DFT results

Q: What does r2SCAN+rVV10 give for TiSnS3 in P21/m?
A: The exfoliation energy (E_exf) is 19.4 meV/Å^2, the energy per atom required to isolate a layer from the bulk is 48 meV per atom, the exfoliation energy E_exf referenced to a more stable stacking sequence is 19.7 meV/Å^2, the Fermi-level DOS of the isolated layer is 0.17 per eV per atom and the single-layer band overlap is 0.10 eV.

Q: What does r2SCAN+rVV10 give for Bi3Ag in Imm2?
A: The exfoliation energy (E_exf) is 50.3 meV/Å^2, the energy per atom required to isolate a layer from the bulk is 230 meV per atom, the exfoliation energy E_exf referenced to a more stable stacking sequence is 54.8 meV/Å^2, the Fermi-level DOS of the isolated layer is 0.55 per eV per atom and the work function of the layer is 4.00 eV.

Task: estimate the r2SCAN+rVV10 result for Ti2MnTe6 in C2/m.
Answer: exfoliation energy (E_exf) 21.6 meV/Å^2, energy per atom required to isolate a layer from the bulk 91 meV per atom, Fermi-level DOS of the isolated layer 0.35 per eV per atom, work function of the layer 4.95 eV and net moment μ_net of the free-standing layer 3.32 μB per formula unit

Task: estimate the r2SCAN+rVV10 result for GaIn2F5 in I4mm.
Answer: exfoliation energy (E_exf) 26.3 meV/Å^2, energy per atom required to isolate a layer from the bulk 112 meV per atom, exfoliation energy of the unrelaxed monolayer 38.1 meV/Å^2 and exfoliation energy E_exf referenced to a more stable stacking sequence 29.2 meV/Å^2

Task: estimate the r2SCAN+rVV10 result for CrS2 (chromium disulfide) in P6_3/mmc.
Answer: exfoliation energy (E_exf) 22.1 meV/Å^2, energy per atom required to isolate a layer from the bulk 62 meV per atom, monolayer ionization potential 6.36 eV and depth of the monolayer conduction band minimum below the vacuum level 5.56 eV

Q: What does r2SCAN+rVV10 give for Pt2TiS6 in C2/m?
A: The exfoliation energy (E_exf) is 19.6 meV/Å^2, the energy per atom required to isolate a layer from the bulk is 67 meV per atom and the exfoliation energy E_exf referenced to a more stable stacking sequence is 20.7 meV/Å^2.

Task: estimate the r2SCAN+rVV10 result for GaSe (gallium selenide) in P-6m2.
Answer: exfoliation energy (E_exf) 15.0 meV/Å^2, energy per atom required to isolate a layer from the bulk 46 meV per atom, monolayer ionization potential 6.07 eV and depth of the monolayer conduction band minimum below the vacuum level 3.52 eV

Q: What does r2SCAN+rVV10 give for Ga2CdI6 in R3?
A: The exfoliation energy (E_exf) is 12.4 meV/Å^2, the energy per atom required to isolate a layer from the bulk is 62 meV per atom and the monolayer ionization potential is 6.25 eV.

Q: What does r2SCAN+rVV10 give for IrRhBa2Ge2 in P-4m2?
A: The exfoliation energy (E_exf) is 39.1 meV/Å^2, the energy per atom required to isolate a layer from the bulk is 114 meV per atom, the Fermi-level DOS of the isolated layer is 0.70 per eV per atom, the work function of the layer is 2.71 eV and the net moment μ_net of the free-standing layer is 1.01 μB per formula unit.

Task: estimate the r2SCAN+rVV10 result for Se2O2F2 in C2.
Answer: exfoliation energy (E_exf) 15.8 meV/Å^2, energy per atom required to isolate a layer from the bulk 44 meV per atom, monolayer ionization potential 6.58 eV and depth of the monolayer conduction band minimum below the vacuum level 4.44 eV

Q: What does r2SCAN+rVV10 give for AsO2 (arsenic dioxide) in P-1?
A: The exfoliation energy (E_exf) is 22.0 meV/Å^2, the energy per atom required to isolate a layer from the bulk is 55 meV per atom, the monolayer ionization potential is 7.05 eV and the depth of the monolayer conduction band minimum below the vacuum level is 2.90 eV.

Task: estimate the r2SCAN+rVV10 result for TaOF3 (tantalum oxytrifluoride) in Cmcm.
Answer: exfoliation energy (E_exf) 28.0 meV/Å^2, energy per atom required to isolate a layer from the bulk 87 meV per atom, monolayer ionization potential 10.19 eV and depth of the monolayer conduction band minimum below the vacuum level 6.29 eV

Task: estimate the r2SCAN+rVV10 result for C20H20N2O8Zn in P-1.
Answer: exfoliation energy (E_exf) 19.4 meV/Å^2, energy per atom required to isolate a layer from the bulk 40 meV per atom, monolayer ionization potential 5.37 eV and depth of the monolayer conduction band minimum below the vacuum level 3.38 eV

Task: estimate the r2SCAN+rVV10 result for BaZnAl in Cmcm.
Answer: exfoliation energy (E_exf) 27.0 meV/Å^2, energy per atom required to isolate a layer from the bulk 83 meV per atom, exfoliation energy E_exf referenced to a more stable stacking sequence 33.0 meV/Å^2, Fermi-level DOS of the isolated layer 0.62 per eV per atom and work function of the layer 2.39 eV

Q: What does r2SCAN+U+rVV10 give for V3SBr4Cl3 in Cm?
A: The exfoliation energy (E_exf) is 13.9 meV/Å^2, the energy per atom required to isolate a layer from the bulk is 57 meV per atom, the electrostatic potential step across the monolayer is 0.14 eV, the layer thickness z_max − z_min from atomic coordinates is 2.91 Å and the interlayer spacing in the crystal is 5.94 Å.

Task: estimate the r2SCAN+rVV10 result for HfTlRbSe3 in P2_1/m.
Answer: exfoliation energy (E_exf) 24.9 meV/Å^2, energy per atom required to isolate a layer from the bulk 69 meV per atom and monolayer ionization potential 4.86 eV

Task: estimate the r2SCAN+rVV10 result for ThTe3 (thorium tritelluride) in Cmcm.
Answer: exfoliation energy (E_exf) 15.6 meV/Å^2, energy per atom required to isolate a layer from the bulk 54 meV per atom and exfoliation energy E_exf referenced to a more stable stacking sequence 18.1 meV/Å^2

Task: estimate the r2SCAN+rVV10 result for AgBSe2 in P-1.
Answer: exfoliation energy (E_exf) 14.4 meV/Å^2, energy per atom required to isolate a layer from the bulk 68 meV per atom, monolayer ionization potential 5.91 eV and depth of the monolayer conduction band minimum below the vacuum level 3.94 eV

Q: What does r2SCAN+rVV10 give for ordered YOI0.5Br0.5 in P4mm?
A: The exfoliation energy (E_exf) is 16.7 meV/Å^2, the energy per atom required to isolate a layer from the bulk is 42 meV per atom and the electrostatic potential step across the monolayer is 0.04 eV.

Task: estimate the r2SCAN+rVV10 result for Mo6PdTe6 in C2.
Answer: exfoliation energy (E_exf) 22.4 meV/Å^2, energy per atom required to isolate a layer from the bulk 69 meV per atom, Fermi-level DOS of the isolated layer 0.45 per eV per atom, work function of the layer 4.92 eV and layer thickness z_max − z_min from atomic coordinates 6.41 Å

Q: What does r2SCAN+rVV10 give for C22H18CuLu2N2O18 in P-1?
A: The exfoliation energy (E_exf) is 18.0 meV/Å^2, the energy per atom required to isolate a layer from the bulk is 25 meV per atom, the monolayer ionization potential is 5.37 eV and the depth of the monolayer conduction band minimum below the vacuum level is 3.39 eV.

Q: What does r2SCAN+rVV10 give for VSeCl in C2/m?
A: The exfoliation energy (E_exf) is 16.4 meV/Å^2, the energy per atom required to isolate a layer from the bulk is 58 meV per atom, the monolayer ionization potential is 5.85 eV and the depth of the monolayer conduction band minimum below the vacuum level is 4.98 eV.

Task: estimate the r2SCAN+rVV10 result for AlTe2 in C2/m.
Answer: exfoliation energy (E_exf) 14.8 meV/Å^2, energy per atom required to isolate a layer from the bulk 71 meV per atom, exfoliation energy of the unrelaxed monolayer 22.6 meV/Å^2 and exfoliation energy E_exf referenced to a more stable stacking sequence 18.3 meV/Å^2

Task: estimate the r2SCAN+rVV10 result for Ba2SrIr in Cmcm.
Answer: exfoliation energy (E_exf) 44.7 meV/Å^2, energy per atom required to isolate a layer from the bulk 243 meV per atom, Fermi-level DOS of the isolated layer 0.62 per eV per atom, work function of the layer 2.80 eV and layer thickness z_max − z_min from atomic coordinates 4.45 Å

Task: estimate the r2SCAN+rVV10 result for ZrGe2F8 in C2/m.
Answer: exfoliation energy (E_exf) 14.3 meV/Å^2, energy per atom required to isolate a layer from the bulk 44 meV per atom, monolayer ionization potential 7.30 eV and depth of the monolayer conduction band minimum below the vacuum level 2.31 eV

Q: What does r2SCAN+rVV10 give for Bi2Sr3Se6 in R-3m?
A: The exfoliation energy (E_exf) is 18.3 meV/Å^2, the energy per atom required to isolate a layer from the bulk is 27 meV per atom and the monolayer ionization potential is 6.53 eV.

Task: estimate the r2SCAN+rVV10 result for WIrTe4 in Cm.
Answer: exfoliation energy (E_exf) 22.8 meV/Å^2, energy per atom required to isolate a layer from the bulk 90 meV per atom and electrostatic potential step across the monolayer 0.08 eV

Q: What does r2SCAN+rVV10 give for SbTeO3Cl in Pnma?
A: The exfoliation energy (E_exf) is 36.7 meV/Å^2, the energy per atom required to isolate a layer from the bulk is 119 meV per atom and the monolayer ionization potential is 6.64 eV.

Task: estimate the r2SCAN+rVV10 result for PtTa2S7 in C2/m.
Answer: exfoliation energy (E_exf) 21.2 meV/Å^2, energy per atom required to isolate a layer from the bulk 66 meV per atom, monolayer ionization potential 5.79 eV and depth of the monolayer conduction band minimum below the vacuum level 5.55 eV

Task: estimate the r2SCAN+rVV10 result for SiS2 in P21/c.
Answer: exfoliation energy (E_exf) 15.0 meV/Å^2, energy per atom required to isolate a layer from the bulk 59 meV per atom, monolayer ionization potential 6.71 eV and depth of the monolayer conduction band minimum below the vacuum level 2.87 eV

Q: What does r2SCAN+rVV10 give for Nb3SeBr3Cl4 in P3m1?
A: The exfoliation energy (E_exf) is 15.2 meV/Å^2, the energy per atom required to isolate a layer from the bulk is 58 meV per atom, the electrostatic potential step across the monolayer is 0.38 eV, the layer thickness z_max − z_min from atomic coordinates is 3.47 Å and the lattice strain on going from bulk to free-standing monolayer is 0.0 %.

Q: What does r2SCAN+rVV10 give for AuSBr in P2_1/c?
A: The exfoliation energy (E_exf) is 16.5 meV/Å^2, the energy per atom required to isolate a layer from the bulk is 65 meV per atom, the monolayer ionization potential is 7.05 eV and the depth of the monolayer conduction band minimum below the vacuum level is 5.61 eV.